compound; case; theory; remark; result
amorphous In-Ga-Zn-O (In:Ga:Zn = 1:2:1); "O vacancy (charge +1; the missing O was bonded to 1 In and 2 Ga; nearest metals Ga at 1.6 Å, Ga at 2.8 Å, In at 2.8 Å, In at 2.9 Å and Zn at 3.2 Å)"; LAK on r2SCAN geometries; "not checked against measurements; a learned potential made the glass; this form is never the stable one in HSE06"; "In, Ga and H hyperfine-induced ESR width (SD of the full spectrum about its centre) 135.2 mT; standard deviation of the full EPR spectrum due to In, Ga and H hyperfine splittings excluding the largest-contributing nucleus 17.0 mT; spin delocalization (participation ratio, fraction of the ~170-atom cell) 0.024"
gas-phase dissociative electron attachment e⁻ + SnMe3(OCH2CF3) → SnMe3 + OCH2CF3⁻; -; r2SCAN-D4//ωB97X-D3(BJ); not checked against measurements; thermodynamic threshold (T = 0 K) 1.16 eV
polar orthorhombic (Pca2_1) Hf0.5Zr0.5O2, Si on 6.25% of cation sites, uncompensated O vacancies on 3.12% of O sites; stress-free, one quasi-random Hf15Zr15Si2O62 cell, uniform polarization reversal with oxygen crossing the cation planes, through Pbcm; r2SCAN+rVV10; the polar phase is strongly distorted; "volume per cation site (TS) 32.69 Å^3; calculated energy band gap (at the transition state) 1.2 eV"
β-Si3N4(0001) with 6.0 NH2 and 6.0 NH per nm²; "etch step (*N)SiF3 + H2(g) → *NH + SiHF3(g) (H2 breaking the last Si-N back bond; once the site has reacted with 2 HF; the site also has a dative bond), 1.50 nm² cell"; transition-state theory on HSE06-D3(BJ)//r2SCAN+rVV10; "r2SCAN+rVV10 missed its lab check on barriers; the reference surface relaxed to a lower form"; "base-10 logarithm of the reaction rate in s⁻¹ per unoccupied site, starting from the gaseous reactant at 1 Torr and 25 °C -28.1; base-10 logarithm of the reaction rate in s⁻¹ per unoccupied site, starting from the gaseous reactant at 1 Torr and 250 °C -14.6; base-10 logarithm of the reaction rate in s⁻¹ per unoccupied site, starting from the gaseous reactant at 1 Torr and 600 °C -7.4"